Task: estimate the r²SCAN shifted to the HSE06 gap result for AcYO2Se in P4mm.
Answer: refractive index at long wavelengths 2.10, electronic permittivity 4.42, refractive index at 589 nm 2.17, birefringence at long wavelengths 0.007, birefringence at 589 nm 0.009 and Abbe number 23

Task: estimate the r²SCAN shifted to the HSE06 gap result for the cerium copper selenide CeCuSe2 in P21/c.
Answer: refractive index at long wavelengths 2.90, electronic permittivity 8.38, refractive index at 589 nm 3.10, birefringence at long wavelengths 0.139, birefringence at 589 nm 0.257 and onset of direct absorption at 1 per μm 1.70 eV

Task: estimate the r²SCAN shifted to the HSE06 gap result for CdZrWO6 in P42nm.
Answer: refractive index at long wavelengths 2.23, electronic permittivity 4.97, refractive index at 589 nm 2.32, birefringence at long wavelengths 0.009, birefringence at 589 nm 0.007 and Abbe number 19

Task: estimate the r²SCAN+rVV10 shifted to the HSE06 gap result for the thallium scandium plutonium selenide Tl3ScPu2Se6 in C2/m.
Answer: refractive index at long wavelengths 2.75, electronic permittivity 7.56, refractive index at 589 nm 3.10, birefringence at long wavelengths 0.045, birefringence at 589 nm 0.267 and onset of direct absorption at 1 per μm 1.96 eV

Task: estimate the r²SCAN shifted to the HSE06 gap result for W2Ag3Na3O6F6 in R-3.
Answer: refractive index at long wavelengths 1.85, electronic permittivity 3.43, refractive index at 589 nm 1.90, birefringence at long wavelengths 0.152, birefringence at 589 nm 0.174 and Abbe number 25

Q: What does r²SCAN+U+rVV10 shifted to the HSE06 gap give for the lead tungsten fluoride Pb2WF8 in P-1?
A: The refractive index at long wavelengths is 1.83, the electronic permittivity is 3.36, the refractive index at 589 nm is 1.88, the birefringence at long wavelengths is 0.035, the birefringence at 589 nm is 0.043 and the onset of direct absorption at 1 per μm is 3.34 eV.

Task: estimate the r²SCAN+U shifted to the HSE06 gap result for Mg14NiCoO16 in P4/mmm.
Answer: refractive index at long wavelengths 1.74, electronic permittivity 3.02, refractive index at 589 nm 1.76, birefringence at long wavelengths 0.016, birefringence at 589 nm 0.019 and Abbe number 55

Q: What does r²SCAN shifted to the HSE06 gap give for NaAg3O2 in Ibam?
A: The refractive index at long wavelengths is 2.37, the electronic permittivity is 5.61, the refractive index at 589 nm is 2.56, the birefringence at long wavelengths is 0.096, the birefringence at 589 nm is 0.168 and the onset of direct absorption at 1 per μm is 2.28 eV.

Q: What does r²SCAN shifted to the HSE06 gap give for SnP3O9 in P312?
A: The refractive index at long wavelengths is 1.56, the electronic permittivity is 2.45, the refractive index at 589 nm is 1.58, the birefringence at long wavelengths is 0.048, the birefringence at 589 nm is 0.053 and the Abbe number is 45.

Task: estimate the r²SCAN+rVV10 shifted to the HSE06 gap result for TlZn2NpBr8 in R-3.
Answer: refractive index at long wavelengths 1.89, electronic permittivity 3.56, refractive index at 589 nm 1.93, birefringence at long wavelengths 0.023, birefringence at 589 nm 0.026 and Abbe number 32

Task: estimate the r²SCAN shifted to the HSE06 gap result for the strontium calcium palladium oxide Sr7CaPd2O12 in R32.
Answer: refractive index at long wavelengths 2.10, electronic permittivity 4.41, refractive index at 589 nm 2.18, birefringence at long wavelengths 0.042, birefringence at 589 nm 0.048 and Abbe number 17

Q: What does r²SCAN+rVV10 shifted to the HSE06 gap give for C17H14N2O3 in P-1?
A: The refractive index at long wavelengths is 1.83, the electronic permittivity is 3.36, the refractive index at 589 nm is 1.89, the birefringence at long wavelengths is 0.367, the birefringence at 589 nm is 0.417 and the Abbe number is 17.